Computed values

* (10-10) trigonal ordered Mg$_{0.5}$Hg$_{0.5}$Se$_{0.5}$S$_{0.5}$ surface (No. 156): r2SCAN+rVV10 E$_{surf}$ 0.45 J/m²
* (001) orthorhombic lead dioxide surface (No. 62): r2SCAN E$_{surf}$ 0.59 J/m²